Y2(CO3)2(C2O4)·2H2O (space group Cmcm) / r2SCAN+rVV10 / average net Bader charge per Y atom: 2.35 e / average net Bader charge per H atom: 0.65 e / average net Bader charge per C atom: 2.07 e / average net Bader charge per O atom: -1.30 e
Ba2CdUS5 (space group Cmc21) / r2SCAN+rVV10 / average net Bader charge per Ba atom: 1.49 e / average net Bader charge per Cd atom: 0.86 e / average net Bader charge per U atom: 2.10 e / average net Bader charge per S atom: -1.19 e
Sr2Ca2In2N (space group I41/amd) / r²SCAN / average net Bader charge per Sr atom: 1.27 e / average net Bader charge per Ca atom: 1.35 e / average net Bader charge per In atom: -1.57 e / average net Bader charge per N atom: -2.08 e
Ra2MnCl6 (space group P21/c) / r2SCAN+U+rVV10 / average net Bader charge per Ra atom: 1.66 e / average net Bader charge per Mn atom: 1.44 e / average net Bader charge per Cl atom: -0.79 e
MnRh2Pt (space group I-4m2) / r²SCAN / average net Bader charge per Mn atom: 0.97 e / average net Bader charge per Rh atom: -0.17 e / average net Bader charge per Pt atom: -0.64 e
Tl3La2AcS6 (space group C2/m) / r2SCAN+rVV10 / average net Bader charge per Tl atom: 0.59 e / average net Bader charge per La atom: 1.91 e / average net Bader charge per Ac atom: 2.05 e / average net Bader charge per S atom: -1.27 e
PrSbO4 (space group P21/c) / r²SCAN / average net Bader charge per Pr atom: 2.28 e / average net Bader charge per Sb atom: 3.08 e / average net Bader charge per O atom: -1.34 e
SrAg5Se4 (space group Immm) / r²SCAN / average net Bader charge per Ag atom: 0.32 e / average net Bader charge per Sr atom: 1.48 e / average net Bader charge per Se atom: -0.77 e
HfZrGe2 (space group R-3m) / r²SCAN / average net Bader charge per Hf atom: 1.60 e / average net Bader charge per Zr atom: 1.57 e / average net Bader charge per Ge atom: -1.59 e
YO (space group Pmmn) / r²SCAN / average net Bader charge per Y atom: 1.58 e / average net Bader charge per O atom: -1.53 e
C13H11Cl2NO2S (space group P-1) / r2SCAN+rVV10 / average net Bader charge per C atom: 0.02 e / average net Bader charge per H atom: 0.11 e / average net Bader charge per O atom: -1.38 e / average net Bader charge per N atom: -1.39 e / average net Bader charge per S atom: 3.12 e / average net Bader charge per Cl atom: -0.23 e
CdGaCrO4 (space group Imma) / r2SCAN+U / average net Bader charge per Cd atom: 1.28 e / average net Bader charge per Ga atom: 1.98 e / average net Bader charge per Cr atom: 1.86 e / average net Bader charge per O atom: -1.28 e
NdRuSi2 (space group P21/m) / r²SCAN / average net Bader charge per Nd atom: 1.51 e / average net Bader charge per Ru atom: -1.26 e / average net Bader charge per Si atom: -0.13 e
HfMn3Pt12 (space group P4/mmm) / r²SCAN / average net Bader charge per Hf atom: 2.00 e / average net Bader charge per Mn atom: 1.12 e / average net Bader charge per Pt atom: -0.45 e
Fr2CdS2 (space group Ibam) / r2SCAN+rVV10 / average net Bader charge per Fr atom: 0.79 e / average net Bader charge per Cd atom: 0.82 e / average net Bader charge per S atom: -1.20 e
Sc6Zn5Sn (space group Cmmm) / r²SCAN / average net Bader charge per Sc atom: 1.42 e / average net Bader charge per Zn atom: -1.35 e / average net Bader charge per Sn atom: -1.75 e